{"compound": "O_ads on Cu(111) covered with one monolayer of Ni (strain = +4%)", "method": "PET-MAD (a learned potential)", "adsorption energy of atomic oxygen at 1/4 monolayer coverage [eV]": -4.11, "incremental adsorption energy of O from 1/4 to 1/2 ML coverage [eV]": -3.30, "oxygen adsorption energy for the coverage step from 1/2 to 1 ML [eV]": -1.73, "ν⊥(O) at 1/4 ML [cm^-1]": 458}